DFT results

CsCl-type rubidium chloride, -1% (110) biaxial strain; PBEsol+SOC (remark: doubtful); directional harmonic mean hole mass ⟨1/m_h*⟩⁻¹: 1.360 m_0